Relaxed structures from a DFT study of the Al vacancy at the perfect basal screw dislocation in AlN (P63mc)

They can include metastable forms and reference structures, such as a clean host or a free molecule. Learned potentials proposed many of the starting structures, and made any amorphous part.

The defect in the dipole's cell (Al287N288, charge -2, net moment 1 μB), relaxed in r2SCAN:
575
Lattice="16.2484 -14.9327 1.5532 16.1962 14.9327 -1.5536 0 0 12.4276" pbc="T T T"
N 22.697 7.227 -0.717
Al 10.126 7.758 -0.596
Al 20.923 7.778 -0.483
N 20.921 9.679 -0.458
Al 11.922 10.247 -0.455
N 20.918 4.748 -0.357
Al 11.94 5.277 -0.38
N 11.923 7.171 -0.435
N 17.314 7.188 -0.363
Al 15.523 7.77 -0.357
N 15.521 9.665 -0.365
Al 17.317 10.256 -0.359
N 15.533 4.692 -0.27
Al 17.328 5.291 -0.279
N 17.313 12.153 -0.296
Al 15.518 12.743 -0.275
N 11.926 2.183 -0.153
N 17.315 2.207 -0.089
Al 15.533 2.794 -0.113
Al 20.936 2.869 -0.137
N 15.568 -0.292 0.136
Al 17.36 0.311 0.128
N 25.522 2.129 0.078
Al 29.042 2.793 0.141
Al 11.961 0.28 0.166
N 3.772 2.192 0.176
N 17.362 -2.777 0.309
Al 15.571 -2.19 0.276
N 21.012 -0.247 0.252
N 11.972 -2.796 0.356
Al 20.989 -2.149 0.425
N 10.201 -0.319 0.354
Al 22.817 0.49 0.432
Al 10.178 -2.211 0.5
Al 7.442 2.775 0.517
Al 25.417 5.285 0.542
N 10.177 -5.257 0.599
Al 22.763 -4.669 0.641
N 22.758 -2.781 0.632
N 7.439 4.671 0.582
N 26.378 -5.281 0.931
Al 6.539 -4.71 0.933
N 23.658 5.002 0.93
N 9.213 7.158 0.943
Al 23.641 7.639 0.862
N 6.52 -2.792 0.955
Al 9.224 5.261 0.955
Al 26.379 -2.183 1.05
N 20.007 7.204 1.097
Al 12.829 7.764 1.125
N 12.829 9.655 1.106
Al 20.016 10.25 1.113
N 28.173 -2.799 1.185
Al 4.731 -2.216 1.166
N 26.398 -0.315 1.196
N 9.177 2.175 1.241
N 12.844 4.681 1.201
Al 20.021 5.307 1.202
N 14.622 7.177 1.198
Al 18.219 7.775 1.183
N 18.215 9.672 1.187
Al 14.62 10.254 1.189
Al 6.481 0.306 1.298
N 18.219 4.71 1.284
Al 14.636 5.281 1.267
N 14.619 12.149 1.262
Al 18.218 12.737 1.265
N 4.718 -0.313 1.364
N 31.77 -0.293 1.418
Al 1.11 0.299 1.448
Al 28.142 0.314 1.371
N 19.981 2.221 1.421
Al 12.839 2.786 1.387
Al 18.216 2.809 1.443
N 14.624 2.195 1.456
N 14.651 -12.733 1.646
Al 18.239 -12.14 1.685
N 12.878 -0.304 1.735
N 18.262 -0.288 1.704
Al 14.659 0.295 1.67
Al 20.062 0.331 1.746
N 28.101 2.207 1.665
Al 26.213 2.79 1.722
N 18.26 -10.241 1.829
Al 14.664 -9.652 1.829
N 14.669 -2.787 1.843
Al 4.681 2.795 1.772
N 12.881 -10.24 1.875
Al 20.05 -9.648 1.924
N 14.669 -7.753 1.902
Al 18.26 -7.164 1.93
N 18.264 -5.272 1.928
Al 14.667 -4.683 1.914
Al 12.875 -2.202 1.883
Al 18.271 -2.185 1.855
Al 9.222 0.256 1.899
N 6.435 2.162 1.934
N 20.053 -7.756 2.021
Al 12.867 -7.171 1.969
N 12.876 -5.273 1.989
Al 20.061 -4.681 2.004
N 20.053 -2.796 1.953
N 26.359 4.678 2.042
N 9.289 -7.718 2.121
N 9.238 -2.796 2.094
N 23.715 -0.311 2.053
Al 6.506 5.26 2.125
Al 23.668 -7.177 2.243
N 23.674 -5.282 2.219
Al 9.239 -4.715 2.179
Al 23.675 -2.182 2.202
N 7.455 -5.308 2.454
Al 25.467 -4.684 2.471
Al 7.454 -2.214 2.496
Al 22.73 5.256 2.482
N 22.689 7.199 2.477
Al 10.128 7.755 2.512
N 25.458 -2.798 2.562
N 10.155 4.671 2.557
Al 20.922 7.772 2.638
N 3.812 -2.783 2.72
N 7.501 -0.31 2.706
Al 11.941 5.275 2.727
N 11.924 7.169 2.672
N 17.314 7.188 2.748
N 15.522 9.665 2.742
N 20.922 9.676 2.651
Al 11.924 10.246 2.651
Al 17.318 10.255 2.749
Al 29.07 -2.187 2.763
Al 25.414 0.304 2.751
Al 10.152 2.784 2.783
N 15.53 4.691 2.838
N 20.914 4.706 2.751
Al 17.325 5.29 2.83
Al 15.523 7.77 2.751
N 17.314 12.152 2.811
Al 15.52 12.743 2.83
N 29.079 -0.294 2.907
N 2.02 -0.296 2.974
Al 3.804 0.297 2.966
Al 30.854 0.303 2.986
N 22.47 2.015 2.973
N 11.927 2.183 2.955
N 17.306 2.203 3.02
Al 15.526 2.792 2.994
Al 20.873 2.798 2.967
N 17.338 -12.735 3.213
Al 15.544 -12.141 3.216
N 15.561 -0.296 3.242
Al 17.352 0.303 3.23
Al 29.016 2.793 3.226
Al 11.961 0.279 3.272
N 3.772 2.191 3.281
N 15.567 -10.243 3.367
Al 11.942 -9.668 3.449
Al 17.355 -9.651 3.39
N 17.36 -2.785 3.413
Al 15.569 -2.193 3.382
N 20.893 -0.366 3.355
N 25.391 2.184 3.375
N 20.958 -10.239 3.478
N 11.964 -7.758 3.526
N 17.359 -7.756 3.473
Al 15.563 -7.167 3.459
N 15.569 -5.271 3.468
Al 11.965 -4.694 3.549
Al 17.364 -4.679 3.472
N 11.97 -2.798 3.462
Al 20.943 -2.225 3.527
N 10.201 -0.321 3.458
Al 22.661 0.277 3.472
Al 20.961 -7.17 3.594
N 20.965 -5.276 3.581
Al 10.177 -2.212 3.601
Al 7.443 2.775 3.623
Al 25.427 5.257 3.637
Al 10.162 -7.171 3.673
N 10.174 -5.266 3.721
Al 22.76 -4.68 3.75
N 22.743 -2.791 3.741
N 7.44 4.671 3.689
N 22.754 -7.775 3.771
N 26.381 -5.286 4.041
Al 6.537 -4.71 4.022
Al 23.654 2.777 4.04
Al 23.634 7.754 3.97
N 6.521 -2.793 4.059
N 23.652 4.675 4.05
Al 9.225 5.261 4.063
N 9.213 7.158 4.051
Al 26.382 -2.187 4.152
N 20.005 7.19 4.21
Al 12.83 7.764 4.232
N 12.831 9.655 4.213
Al 20.02 10.248 4.22
N 28.176 -2.797 4.292
Al 4.731 -2.217 4.272
N 26.404 -0.308 4.296
N 9.178 2.175 4.348
N 12.844 4.681 4.309
Al 20.022 5.29 4.3
N 14.623 7.177 4.306
Al 18.219 7.771 4.293
N 18.219 9.669 4.295
Al 14.623 10.252 4.296
Al 6.481 0.307 4.403
N 18.217 4.703 4.393
Al 14.635 5.28 4.376
N 14.625 12.146 4.369
Al 18.22 12.736 4.372
N 4.719 -0.313 4.471
N 31.772 -0.292 4.519
Al 28.16 0.297 4.476
Al 12.838 2.786 4.495
Al 1.112 0.299 4.552
N 14.624 2.194 4.567
N 19.938 2.194 4.565
Al 18.194 2.802 4.563
N 14.633 -12.731 4.746
Al 18.239 -12.14 4.789
N 12.876 -0.305 4.842
N 18.23 -0.302 4.82
Al 14.657 0.293 4.777
Al 20.018 0.306 4.844
N 28.145 2.194 4.784
N 18.26 -10.241 4.935
Al 14.653 -9.655 4.931
Al 4.683 2.797 4.877
Al 26.357 2.799 4.92
N 12.866 -10.242 4.98
Al 20.05 -9.647 5.031
N 14.664 -7.756 5.01
Al 18.257 -7.166 5.037
N 18.259 -5.274 5.037
Al 14.666 -4.684 5.02
N 14.667 -2.788 4.95
Al 12.873 -2.202 4.989
Al 18.256 -2.194 4.967
Al 9.223 0.256 5.004
N 6.436 2.163 5.04
N 20.052 -7.755 5.13
Al 12.864 -7.173 5.069
N 12.875 -5.275 5.094
Al 20.056 -4.689 5.122
N 20.039 -2.805 5.085
N 23.711 -0.319 5.141
N 9.237 -7.759 5.241
N 9.24 -2.783 5.202
N 26.374 4.693 5.159
Al 6.506 5.261 5.232
N 23.675 -5.281 5.328
Al 9.248 -4.689 5.285
Al 23.674 -2.193 5.31
Al 23.669 -7.178 5.352
N 7.457 -5.265 5.566
Al 25.469 -4.685 5.578
Al 7.453 -2.208 5.599
Al 22.733 5.244 5.626
N 22.724 7.161 5.553
Al 10.128 7.756 5.62
N 25.461 -2.795 5.666
N 10.155 4.671 5.665
Al 20.934 7.757 5.737
N 3.814 -2.786 5.829
N 7.501 -0.308 5.811
Al 11.941 5.276 5.834
N 11.924 7.17 5.779
N 15.524 9.664 5.85
N 20.934 9.663 5.755
Al 11.926 10.244 5.759
Al 29.078 -2.193 5.87
Al 25.433 0.293 5.853
Al 10.152 2.785 5.891
N 15.531 4.69 5.947
N 20.927 4.701 5.855
Al 17.327 5.288 5.939
N 17.315 7.185 5.857
Al 15.524 7.769 5.859
Al 17.32 10.253 5.856
N 17.317 12.15 5.918
Al 15.524 12.741 5.938
N 29.092 -0.3 6.011
N 22.643 2.161 5.96
Al 20.91 2.793 6.043
N 2.022 -0.297 6.079
Al 3.805 0.3 6.071
Al 30.867 0.299 6.091
N 11.927 2.184 6.063
N 17.301 2.201 6.143
Al 15.524 2.792 6.108
N 17.338 -12.735 6.316
Al 15.544 -12.14 6.313
Al 17.342 0.304 6.345
Al 29.062 2.798 6.339
N 15.555 -0.297 6.354
N 20.932 -0.311 6.449
Al 11.962 0.282 6.38
N 3.774 2.192 6.386
N 15.565 -10.242 6.469
Al 17.354 -9.65 6.495
N 17.355 -2.784 6.529
Al 15.565 -2.193 6.491
Al 22.699 0.337 6.538
N 25.422 2.195 6.485
N 20.959 -10.237 6.584
Al 11.959 -9.65 6.559
N 17.359 -7.754 6.582
N 11.96 -7.749 6.631
Al 15.563 -7.165 6.564
N 15.568 -5.27 6.575
Al 17.362 -4.677 6.582
N 11.969 -2.799 6.57
Al 20.957 -2.197 6.632
N 10.202 -0.315 6.566
Al 20.963 -7.17 6.703
N 20.967 -5.277 6.693
Al 11.965 -4.695 6.653
Al 10.179 -2.203 6.71
Al 7.442 2.777 6.73
Al 10.155 -7.177 6.778
N 10.17 -5.272 6.821
N 7.44 4.673 6.796
Al 25.451 5.274 6.77
N 22.755 -7.774 6.879
Al 22.761 -4.676 6.86
N 22.746 -2.786 6.85
N 26.381 -5.284 7.147
Al 6.534 -4.682 7.136
Al 23.644 7.754 7.071
N 6.519 -2.778 7.169
N 23.675 4.695 7.181
Al 9.224 5.263 7.17
N 9.213 7.16 7.158
Al 26.39 -2.189 7.257
Al 23.69 2.791 7.307
N 20.016 7.188 7.31
Al 12.829 7.763 7.339
N 12.832 9.654 7.32
Al 20.023 10.246 7.325
N 28.18 -2.8 7.398
Al 4.728 -2.208 7.38
N 26.421 -0.309 7.39
N 12.844 4.682 7.416
Al 20.03 5.289 7.408
N 14.622 7.176 7.413
Al 18.225 7.769 7.398
N 18.223 9.667 7.401
Al 14.623 10.252 7.403
Al 6.481 0.311 7.51
N 9.177 2.177 7.456
N 18.229 4.701 7.499
Al 14.636 5.28 7.483
N 14.627 12.145 7.475
Al 18.22 12.736 7.48
N 4.717 -0.308 7.579
N 31.779 -0.295 7.626
Al 28.178 0.295 7.579
Al 12.838 2.787 7.604
Al 1.118 0.299 7.658
N 14.623 2.195 7.679
N 20 2.207 7.659
Al 18.226 2.8 7.663
N 14.658 -12.734 7.852
Al 18.242 -12.138 7.892
N 18.251 -0.291 7.923
Al 14.657 0.294 7.889
N 28.179 2.196 7.881
N 18.261 -10.239 8.04
Al 14.666 -9.648 8.038
N 12.876 -0.305 7.951
Al 20.041 0.319 7.957
Al 4.681 2.798 7.984
Al 26.403 2.811 8.023
N 12.88 -10.237 8.084
Al 20.051 -9.645 8.138
N 14.666 -7.751 8.116
Al 18.261 -7.16 8.144
N 18.266 -5.266 8.144
Al 14.668 -4.681 8.128
N 14.667 -2.785 8.061
Al 12.873 -2.202 8.097
Al 18.264 -2.186 8.073
Al 9.224 0.261 8.113
N 6.434 2.165 8.147
N 20.054 -7.753 8.238
Al 12.868 -7.164 8.175
N 12.876 -5.27 8.199
Al 20.062 -4.674 8.23
N 20.052 -2.782 8.19
N 23.723 -0.287 8.231
N 9.24 -2.781 8.306
N 26.401 4.702 8.268
Al 6.505 5.262 8.339
N 9.246 -7.751 8.352
N 23.675 -5.276 8.436
Al 9.25 -4.687 8.389
Al 23.68 -2.173 8.411
Al 23.668 -7.174 8.46
N 22.726 7.182 8.647
N 7.456 -5.266 8.663
Al 25.468 -4.68 8.683
Al 7.455 -2.199 8.709
Al 22.743 5.274 8.749
Al 10.127 7.76 8.727
N 25.462 -2.79 8.766
N 10.155 4.672 8.771
Al 20.935 7.764 8.845
N 3.815 -2.787 8.933
N 7.502 -0.302 8.919
Al 25.458 0.304 8.945
Al 11.94 5.277 8.941
N 11.923 7.172 8.886
N 20.934 9.669 8.862
Al 11.926 10.245 8.866
Al 29.081 -2.194 8.979
N 22.694 2.196 9.039
Al 10.151 2.786 8.998
N 20.938 4.718 8.966
Al 17.33 5.287 9.043
N 17.315 7.184 8.958
Al 15.524 7.769 8.964
N 15.524 9.664 8.957
Al 17.319 10.255 8.961
N 17.315 12.152 9.025
Al 15.52 12.742 9.047
N 29.102 -0.303 9.115
N 15.535 4.689 9.052
N 2.021 -0.297 9.189
Al 3.804 0.303 9.181
Al 30.874 0.3 9.197
N 11.926 2.185 9.17
N 17.324 2.204 9.243
Al 15.537 2.791 9.212
Al 20.942 2.815 9.161
N 17.35 -12.736 9.422
Al 15.563 -12.137 9.42
Al 29.092 2.805 9.44
N 15.567 -0.292 9.46
Al 11.961 0.282 9.488
Al 17.36 0.307 9.454
N 3.773 2.194 9.495
N 25.445 2.205 9.53
N 15.574 -10.239 9.574
Al 17.361 -9.645 9.601
N 17.364 -2.775 9.636
Al 15.57 -2.19 9.599
N 20.957 -0.285 9.558
N 20.958 -10.237 9.69
Al 11.98 -9.638 9.668
N 11.968 -7.74 9.736
N 17.363 -7.75 9.687
Al 15.568 -7.16 9.67
N 15.573 -5.264 9.681
Al 17.367 -4.67 9.69
N 11.97 -2.796 9.677
Al 20.97 -2.175 9.742
N 10.201 -0.314 9.673
Al 22.731 0.355 9.663
Al 20.964 -7.162 9.81
N 20.971 -5.264 9.8
Al 11.968 -4.69 9.761
Al 10.18 -2.203 9.817
Al 7.441 2.776 9.837
Al 10.165 -7.165 9.889
N 10.173 -5.263 9.923
N 7.439 4.672 9.902
Al 25.462 5.29 9.881
N 22.754 -7.773 9.985
Al 22.766 -4.66 9.968
N 22.758 -2.764 9.957
Al 6.535 -4.679 10.242
Al 23.646 7.774 10.172
N 26.38 -5.279 10.254
N 6.519 -2.775 10.272
N 23.69 4.72 10.277
Al 9.223 5.263 10.276
N 9.212 7.159 10.264
Al 26.39 -2.189 10.361
N 20.003 7.199 10.409
Al 12.829 7.764 10.446
N 12.83 9.654 10.428
Al 20.02 10.251 10.431
N 28.181 -2.801 10.505
Al 4.728 -2.207 10.486
N 26.432 -0.316 10.475
Al 23.753 2.818 10.455
N 12.845 4.682 10.522
Al 20.023 5.303 10.515
N 14.623 7.176 10.518
Al 18.218 7.775 10.502
N 18.218 9.672 10.506
Al 14.621 10.254 10.51
Al 6.481 0.31 10.62
N 9.176 2.176 10.563
N 18.227 4.704 10.604
Al 14.637 5.28 10.588
N 14.621 12.148 10.583
Al 18.218 12.737 10.587
N 4.717 -0.308 10.685
N 31.773 -0.294 10.74
Al 28.184 0.301 10.679
Al 12.84 2.787 10.709
Al 1.113 0.3 10.769
N 14.626 2.196 10.779
N 20.025 2.224 10.766
Al 18.238 2.804 10.771
N 14.679 -12.734 10.954
Al 18.241 -12.138 11.004
N 18.274 -0.28 11.033
Al 14.66 0.296 10.994
N 28.217 2.196 10.959
N 18.261 -10.239 11.148
Al 14.677 -9.644 11.146
N 12.879 -0.303 11.056
Al 20.075 0.337 11.082
Al 4.681 2.797 11.092
Al 26.441 2.801 11.09
N 12.895 -10.231 11.188
Al 20.051 -9.646 11.244
N 14.674 -7.748 11.221
Al 14.671 -4.679 11.235
N 14.67 -2.783 11.165
Al 12.875 -2.201 11.205
Al 18.274 -2.177 11.182
Al 9.223 0.256 11.221
N 20.054 -7.754 11.342
Al 12.876 -7.161 11.283
Al 18.263 -7.157 11.251
N 12.88 -5.266 11.305
N 18.271 -5.261 11.25
Al 20.068 -4.661 11.338
N 20.064 -2.764 11.299
N 6.434 2.164 11.255
N 9.241 -2.777 11.412
N 23.72 -0.251 11.361
N 26.412 4.702 11.361
Al 6.506 5.26 11.445
N 9.252 -7.736 11.453
N 23.677 -5.277 11.54
Al 9.255 -4.681 11.495
Al 23.675 -2.137 11.532
Al 23.669 -7.173 11.565
N 7.463 -5.251 11.763
Al 25.465 -4.671 11.79
Al 7.453 -2.209 11.82
Al 22.735 5.307 11.845
N 25.459 -2.779 11.875
N 10.155 4.671 11.877
N 3.813 -2.783 12.038
N 7.5 -0.307 12.028
Al 25.485 0.32 12.031
N 22.669 2.223 11.988
Al 29.071 -2.189 12.089
Al 10.152 2.785 12.104
N 29.08 -0.297 12.233
N 2.02 -0.296 12.297
Al 3.804 0.299 12.289
Al 30.857 0.301 12.311
N 17.344 -12.735 12.534
Al 15.553 -12.14 12.538
N 15.572 -10.241 12.687
Al 17.359 -9.648 12.71
N 20.958 -10.238 12.798
Al 11.981 -9.64 12.774
N 17.362 -7.752 12.793
N 11.978 -7.74 12.838
Al 15.567 -7.162 12.78
N 15.572 -5.266 12.789
Al 17.366 -4.672 12.795
Al 20.964 -7.169 12.914
N 20.972 -5.278 12.9
Al 11.969 -4.69 12.869
Al 10.175 -7.16 12.994
N 22.755 -7.776 13.091
